Q: What does HSE06 give for O(N)-Zr(Al) in AlN (charge -1, spin 1/2, about Cs symmetry, nucleus: N with 4 Al at 1.89 to 1.92 Å, 3.51 Å from the atom with the most spin, mean of 2 alike)?
A: The a_iso(¹⁴N) is 8.88 MHz, the ¹⁴N anisotropic hyperfine constant b (A∥ = a + 2b) is 0.70 MHz, the ¹⁴N NQCC is 0.23 MHz, the η_EFG is 0.68, the spin density integrated over the atom's Voronoi cell is 0.026 electrons and the s-projected spin magnetization within the atom's PAW sphere is 0.003 electrons.

Task: estimate the r²SCAN on HSE06 geometries result for Cd(Ga)-Sn(Ga) in GaN (charge +1, spin 1/2, about Cs symmetry, nucleus: N with 3 Ga at 1.95 Å and 1 Cd at 2.25 Å, with the most spin) (remark: in a test radical the isotropic part was over 25% off the all-electron value).
Answer: a_iso(¹⁴N) 24.7 MHz and ¹⁴N anisotropic hyperfine constant b (A∥ = a + 2b) 18.4 MHz